## Al3Ba (100) (Cmcm)
r²SCAN results
WF: 3.1 eV

## SnSb2 (Cmmm), (110) surface
r²SCAN+rVV10 results
WF: 4.3 eV

## Ga2Li (100) (Cmmm)
r²SCAN results
WF: 3.8 eV

## GaFe3Mn (112) (P21/m)
r²SCAN results
WF: 4.5 eV

## Al3Ca (01-18) (R-3m)
r²SCAN results
WF: 3.8 eV

## HfTe3 (10-3) (P21/m)
r²SCAN+rVV10 results
WF: 4.9 eV

## Ti (01-15) (R-3m)
r²SCAN+D4 results
WF: 4.3 eV
experiment: Ti (P63/mmc): work function 4.1 eV (photoelectric)

## TiV2N3 (R-3m), (10-11) surface
r²SCAN results
WF: 4.0 eV

## BeBaSi (10-12) (P63/mmc)
r²SCAN results
WF: 2.7 eV

## C15 Pt2Er (311)
r²SCAN results
WF: 4.0 eV

## Zn5CuPd3 (11-22) (P-31m)
r²SCAN results
WF: 4.7 eV

## Ag4Cl (010) (Cmcm)
r²SCAN+rVV10 results
WF: 5.9 eV

## GdFeNi2Cu2 (Cmmm), (131) surface
r²SCAN results
WF: 4.0 eV

## WTa2Sb (221) (P42/mmc)
r²SCAN+rVV10 results
WF: 4.2 eV

## Nb2PdTe6 (C2/m), (20-1) surface
r²SCAN+rVV10 results
WF: 4.8 eV

## Ti3TaO8 (P-4m2), (112) surface
r²SCAN results
WF: 4.3 eV